Calculated properties

With PBE0-D3(BJ)//ωB97X-D3(BJ), we obtain for the gas-phase dissociative electron attachment e⁻ + LaH(NMe2)2 → La(NMe2)2⁻ + H (remark: not checked against measurements) a minimum energy thermochemically required for the reaction at 0 K of 2.26 eV.

Calculations on the gas-phase dissociative ionization e⁻ + SnCl3(SMe) → SnCl3 + SMe⁺ (rearranged) + 2 e⁻ with ωB97M-V//ωB97X-D3(BJ) (remark: not checked against measurements) yield a minimum energy thermochemically required for the reaction at 0 K of 10.59 eV.